DFT results

GGA-PBE run on In3AlSb4 [Pmm2] finished: mean atomic volume = 35 A^3/atom
GGA-PBE run on Sr2NbTiO6 [P4/mmm], +4.5% shear, axes [110] and [001] finished: computed bandgap energy = 0.0 eV
GGA-PBE run on SiSn [R-3m] finished: mean atomic volume = 28 A^3/atom
PET-MAD-S 1.6 (machine-learned potential) run on InGaN2 [P3m1], -2.4% uniaxial strain along [1-100] finished: mean atomic volume = 13 A^3/atom